Within DFT (r2SCAN), the barium manganese ruthenium oxide BaMn2Ru4O11 (No. 15) is found to have a modulus of rigidity of 77 GPa and a Young's modulus (Y) of 202 GPa.

the yttrium sulfide Y5S7 (No. 12) was studied in DFT (r2SCAN), where its modulus of rigidity equals 40.9 GPa and its Young's modulus (Y) equals 105 GPa.

the strontium nickel oxide SrNi4O8 (No. 166) was studied in r2SCAN+U, where its modulus of rigidity equals 53 GPa and its Young's modulus (Y) equals 135 GPa.

rock-salt vanadium carbide (No. 225) was studied in DFT (r2SCAN), where its modulus of rigidity equals 229 GPa and its Young's modulus (Y) equals 555 GPa. Experiment gives it a shear modulus of 157 GPa (298 K) and a Young's modulus of 422 GPa.

Within DFT (r2SCAN), the iridium boride IrB3 (No. 194) is found to have a modulus of rigidity of 136 GPa and a Young's modulus (Y) of 354 GPa.

the Zr-Ni compound Zr7Ni3 (No. 186) was studied in DFT (r2SCAN), where its modulus of rigidity equals 31 GPa and its Young's modulus (Y) equals 84 GPa.

Tc2FeGa3 (P4/mmm) was studied in DFT (r2SCAN), where its modulus of rigidity equals 74 GPa and its Young's modulus (Y) equals 193 GPa.

Within DFT (r2SCAN), monoclinic ferric arsenate (No. 14) is found to have a modulus of rigidity of 40 GPa and a Young's modulus (Y) of 104 GPa.

Within DFT (r2SCAN), potassium chlorite (KClO2) (No. 63) is found to have a modulus of rigidity of 9 GPa and a Young's modulus (Y) of 25 GPa.

the Sm-Rh-Sn compound SmRhSn (No. 189) was studied in DFT (r2SCAN), where its modulus of rigidity equals 33 GPa and its Young's modulus (Y) equals 89 GPa.

Within DFT (r2SCAN), the Ti-Ga-Al compound TiGaAl (No. 141) is found to have a modulus of rigidity of 83 GPa and a Young's modulus (Y) of 202 GPa.

LiV4O10 (Pmn21) was studied in r2SCAN+U, where its modulus of rigidity equals 28 GPa and its Young's modulus (Y) equals 72 GPa.

Sc2Se2S (Fddd) was studied in DFT (r2SCAN), where its modulus of rigidity equals 37 GPa and its Young's modulus (Y) equals 91 GPa.

benitoite-type barium zirconium silicate was studied in DFT (r2SCAN), where its modulus of rigidity equals 51 GPa and its Young's modulus (Y) equals 133 GPa.

strontium peroxide (SrO2) (No. 139) was studied in r2SCAN+rVV10, where its modulus of rigidity equals 52 GPa and its Young's modulus (Y) equals 130 GPa.

Sc4SeS3 (No. 65) was studied in DFT (r2SCAN), where its modulus of rigidity equals 56 GPa and its Young's modulus (Y) equals 141 GPa.